{"compound": "bare Cu(111)", "system": "reaction SiMe2(nOct)(NMe2) → C12H28NSi* + H* (by C-H scission; SiMe2(nOct)(NMe2) = (dimethylamino)dimethyl(octyl)silane), 1.48 nm² cell", "method": "r2SCAN+rVV10", "remark": "crowded by its periodic images", "QTAIM charge of the reacting Cu atom at the transition state [e]": 0.17, "QTAIM charge of the reacting C atom at the transition state [e]": -0.97, "QTAIM charge of the reacting H atom at the transition state [e]": -0.10}